First-principles data

Calculations on CaRhGe3 (space group I4mm) with PET-OMAD-S (machine-learned potential) yield a lowest q = 0 optical phonon frequency ν_opt (minus sign if imaginary) of 92.62 cm^-1. Calculations on CdMgRb2As2 (space group P-4m2) with PET-MAD-S 1.6 (machine-learned potential) yield a lowest q = 0 optical phonon frequency ν_opt (minus sign if imaginary) of 68.65 cm^-1, a mean phonon thermal conductivity κph at a temperature of 300 K of 2.319 W/mK, a κL (⊥ c, 300 K) of 2.940 W/mK, a c-axis κ_lat at room temperature of 1.079 W/mK and an average lattice thermal conductivity of the isotopically pure crystal at room temperature of 2.335 W/mK.